DFT results

PBEsol on HSE06 geometries gives a Ni_Ti center in rutile TiO2 (space group P4_2/mnm) (charge state +2, S = 1, approximately Cs symmetry) (remark: a lower, rearranged state exists; the ground state is unsure; not a gapped ground state in this method) a total spin population on the Ni atoms of 0.13 electrons, a total spin population on the O atoms of 2.01 electrons and a total spin population on the Ti atoms of -0.14 electrons. ωB97M-V//r²SCAN+rVV10 gives HNMe2 adsorbed on GaN(0001), with three Cl for every four top Ga atoms (adsorbed without dissociation, 0.95/nm²) (remark: not checked against measurements; the slab has an unscreened polarization field) an adsorption energy E_ads (negative = exothermic) of -0.35 eV. rev-vdW-DF2 predicts that an ordered monolayer of the aminosilane C8H21NSi (O-H* + R-SiMe2(NMe2) → O-SiMe2R* + HNMe2, R = butyl) on 4H-SiC(0001) surface with 1 ML OH (one per outermost Si atom) (1-molecule cell, 2.04 molecules/nm²) (remark: this kind of calculation missed its lab check; on the hexagonally stacked one of this polytype's two terraces; such tilts were far too large) has a polar angle of the tail axis measured from the substrate normal of 33 degrees. PBE0-D3(BJ)/SMD//B3LYP-D4 gives the aqueous oxidation of the Si-C bond of Si(OH)2F-CH3 (a cluster model of a low-k organosilicate) by HO2⁻ (3 additional explicit water molecules, 1 M etchant, stepwise oxidation) (remark: this method missed its lab check) a complexation free energy at 25 °C (reactant complex minus separated reactants) of -19.9 kJ mol⁻¹, a Gibbs energy of activation Δ‡G for TS1 measured from the isolated reactants (formation of the Si-O bond, 25 °C) of 20.0 kJ mol⁻¹, a Gibbs free energy of the intermediate (adduct) relative to the separated reactants at 25 °C of 0.3 kJ mol⁻¹, a G(TS2) − G(separated reactants), C–O forming, Si–C breaking, O–O breaking, H transfer, 25 °C of 92.8 kJ mol⁻¹ and a relative Gibbs energy of the post-reaction complex (25 °C, separated reactants as zero) of -339.6 kJ mol⁻¹.